crystal  space group  system  functional  remark  result
(100) La₅FeAg₂ surface  #55  9.1 Å film  DFT (PBEsol)  -  work function φ 2.8 eV
VPt₃Te₈  #164  -  r²SCAN+D3(BJ)  -  near-Fermi-level density of states (DOS, window half-width ≈ 0.4 eV) 0.471 states/eV per atom; spin polarization P close to the Fermi level 41.50 %; highest spin moment of any atom 2.129 μB
Fe₉Co₂Pt  #123  -  DFT (PBEsol)  -  lattice parameter a 4.020 Å; c-axis lattice parameter 8.565 Å
(100) RuPdGeSi surface  #31  9.4 Å film  rev-vdW-DF2  doubtful: it includes the strain energy of another functional's geometry  surface formation energy 1.9 J/m^2
olivine cobalt(III) phosphate  -  substitutional arsenic impurity at the phosphorus site, 12.5% As  PBEsol+DMFT  not the ground state  long-time d-shell moment in the paramagnet (maximum over sites) 3.738 μB; instantaneous d-shell moment (maximum over sites) 3.768 μB
(010) lead hafnate surface  #11  8.6 Å film  HSEsol  -  IP 5.9 eV
AgBiF5  C2/c  Au substituting for Ag, 1 in 4  DFT (PBEsol)  -  ΔE_sub 0.6 eV
In₆AlSb₇  #119  -  B3LYP  -  computed width of the largest electronic gap close to E_F 0.590 eV; computed HOMO-LUMO energy gap ΔE_HL 0.590 eV
BaCu2P4  Fddd  (010) surface, 7.5 Å film  DFT (PBEsol)  -  computed electronic band gap 0.0 eV
(111) YbPb₃ surface  #221  8.3 Å film  DFT (PBEsol)  -  work function φ 3.7 eV
Ca₂CoNiN₂  #47  neutral helium at an interstitial site, 24-atom cell  EV93  doubtful: the cells may be in different spin or electronic states, so their differences needn't come from the stated change  near-Fermi-level density of states (DOS, window half-width ≈ 0.4 eV) 0.567 states/eV per atom
epsilon-indium monoselenide  -  substitutional aluminum impurity at the indium site (site 2 of 2), 1 in 16  DFT-LDA  doubtful: it includes the strain energy of another functional's geometry  ΔE_sub -0.4 eV